Simulation summary

Calculations on the tetragonal MoSi2(110) surface (Mo/Si-terminated) containing one Zr-on-Mo point defect 4.6 Å deep with rev-vdW-DF2 (remark: this method missed its lab check on pure metals) yield a Zr-for-Mo substitution energy vs. solid zirconium and molybdenum of 0.90 eV.